IrYSi3 (space group I4mm, #107) was studied in r2SCAN, where its V/N equals 17.0 A^3/atom. When LiIO3 (P63) is measured, the density is 4.5 g/cm³ (point group 6). Within r²SCAN+rVV10, hexagonal LiIO3 is found to have a theoretical density of 4.67 g/cc, a signed distance to the hull of all other phases (positive above) of -62 meV atom⁻¹ and an E_coh of 3.38 eV atom⁻¹. Within PBE, Ti3W2Si3 (space group P63/mcm) is found to have a computed VBM–CBM gap of 0.00 eV. As measured, CrFe2O4 (spinel, Fd-3m) has a saturation moment per atom of 0.343 μB (4 K). CrFe2O4 (space group Imma, #74) was studied in r²SCAN+U, where its maximum on-site magnetic moment equals 3.98 μB, its magnetization equals 0.31 T and its energy of the lowest non-ferromagnetic order relative to the ferromagnetic state equals -77 meV per magnetic atom.